DFT results

HSE06@PBE run on α-quartz GeO2 (space group #152), (0001) surface, thickness t = 5.7 Å finished: calculated band gap = 3.87 eV [experiment: bulk GeO2 (hexagonal, quartz type, P3121): band gap 6.6 eV]